Calculated properties

tetragonal Rb₂ZnBr₄ (space group I4/mmm) by G0W0+BSE => binding energy of the lowest zero-momentum exciton 0.865 eV, photon energy of the first optically allowed exciton resonance 4.446 eV, BSE refractive index at 589 nm 1.807
Ca3MgO4 (space group Cmmm), +1.6% uniaxial strain along [001], other dimensions held by GGA-PBEsol => strain-induced change in total energy 2.196 meV atom⁻¹, σ_uniaxial (tensile > 0) 3.448 GPa